Computed values

Formula, Space group, Case, Theory, Number of O atoms inserted per formula unit
BaSn3O4, "P-62c, no. 190", element: O, the filling of voids (r2SCAN), 3